Calculated properties

Task: estimate the optB88-vdW//r²SCAN+rVV10 result for the reaction O-H* + RuO4 → O-RuO3(OH)* at a full inhibitor layer of butanoic acid (bound by nPrCOOH + OH* → C4H7O2* + H2O; 3.4 per nm²), less one molecule per cell, on amorphous SiO2 with 4.1 OH/nm² (1.45 nm² supercell) (remark: not checked against measurements; one patch of a glass that a learned potential made; the slab has a lower form).
Answer: apparent barrier (transition state vs. separated reactants) 0.64 eV, barrier height measured from the adsorbed state 1.22 eV, ΔE_TS, inhibited minus uninhibited surface, each at its best site 0.11 eV and reaction energy from the separated reactants to the adsorbed products 0.58 eV

Q: What does r²SCAN+rVV10 give for the reaction [C4H9S]* + Hf(MeCp)2Me(OMe) → Me* + [C4H9S]Hf(MeCp)2(OMe) (Hf(MeCp)2Me(OMe) = methoxo(methyl)bis(methylcyclopentadienyl)hafnium) at a full inhibitor layer of butanethiol (bound by BuSH → C4H9S* + ½ H2; 5.7 per nm²) on clean (0001) surface of ruthenium (1.57 nm² supercell) (remark: not checked against measurements; an inhibitor lifts off the surface, over an unknown barrier; from a constrained structure, not a true saddle)?
A: The apparent barrier (transition state vs. separated reactants) is 6.27 eV and the barrier height measured from the adsorbed state is 6.87 eV.